First-principles data

According to HSE06 hybrid DFT, a Zn-for-Al substitution in alpha-alumina in R-3c (charge 0, spin 1/2, about C1 symmetry, nucleus: Al with 6 O at 1.85 to 1.96 Å, 1.89 Å from the atom with the most spin) (remark: the sign means little, as η is near 1) has a ²⁷Al CQ of -2.11 MHz and an electric field gradient asymmetry parameter of 0.93.
At the PBEsol on HSE06 geometries level, a nitrogen–aluminum divacancy in AlN (aluminum nitride) (charge +3, spin 3/2, about Cs symmetry, nucleus: Al with 4 N at 1.87 to 1.89 Å, 1.89 Å from the atom with the most spin, mean of 2 alike, the lower in isotropic coupling's size of 2 such) (remark: a state with opposed spins is lower; the ground state is unsure) shows a ²⁷Al CQ of 2.96 MHz and a net unpaired spin inside the atomic Voronoi polyhedron of 0.002 electrons.